{"formula": "a 5-atom Fe cluster on TiN(111), with a full layer of F in the places of the next N", "xc": "r²SCAN+rVV10", "remark": "an idealized termination; this method missed its lab check; reactions weren't searched for, so a lower one may exist", "relative energy of the surface-bond-cleaving geometry versus the lowest-lying intact geometry [eV]": -1.86}